First-principles data

KCd(NO₂)₃ (space group R3); r²SCAN+rVV10; bulk modulus 39 GPa